First-principles data

[transition-state theory on rev-vdW-DF2//r²SCAN+rVV10] OH-terminated amorphous TiO2 (4.1 OH nm⁻²), reaction Hf(OtBu)4 → Hf(OtBu)3* + OtBu* (Hf(OtBu)4 = tetrakis(tert-butoxo)hafnium), 1.46 nm² supercell, gas pressure 10 Pa (remark: this method missed its lab check on sticking probabilities; crowded by its periodic images; one patch of a glass that a learned potential made): log10 of the rate constant from the adsorbed state in s⁻¹ at 250 °C = 10.1